Computed values

crystal	case	functional	remark	result
bare Rh(111)	surface Rh atom (bonded to H and 9 Rh, and to Si of the adsorbate; 0.1 Å above the adsorbate-free surface's top heavy atom; one of 3 alike) beside the adsorbed product of the step SiH3* → SiH2* + H* (earlier: SiH4 dissociates at its bond to H), coverage 1.01 per nm²	RPBE ΔSCF on r2SCAN+rVV10 geometries	its lab check passed, but had no case like this; two H had left the Si atom beforehand, which the equation doesn't show; the product may have lower forms	Fermi-referenced Rh 3d5/2 XPS binding energy calibrated to a single measured peak 306.98 eV; binding energy offset of the rhodium 3d5/2 photoemission peak from the substrate's own peak -0.24 eV
GaN(0001), with three Cl for every four top Ga atoms	etch step *GaCl2 + HF(g) → *GaCl2-F + H (on 1 N) (HF splitting its H-F bond), 1.05 nm² supercell	rev-vdW-DF2//r2SCAN+rVV10	not checked against measurements; other bonds change too; the polar slab has an unscreened field; the product isn't quite the equation's	ΔE from the separated reactants to the product 0.68 eV
zb-GaN:Dy with Dy on 16.7% of cation sites	σ = 0, single SQS configuration, Ga40Dy8N48	PBEsol	the same calculation in HSE06 missed its lab check; 4f levels left out	calculated VBM–CBM gap (counting any defect levels) 1.77 eV
a-Si3N4 with an areal density of 4.3 per nm² for NH2 and 4.3 per nm² for NH	reaction Mo(CO)6 → MoC6O6(NH2)* (in which the surface's Si-N bond parts, with what it took from the surface in brackets), surface cell area 1.16 nm², p = 10 Pa	transition-state theory on optB88-vdW//r2SCAN+rVV10	r2SCAN+rVV10 missed its lab check on sticking probabilities; its edge-sharing tetrahedra may be unusually reactive; one patch of a glass that a learned potential made; the slab has a lower form; with estimated vibrations	log10 of the forward rate constant from the adsorbed state (s⁻¹) at 250 °C -2.0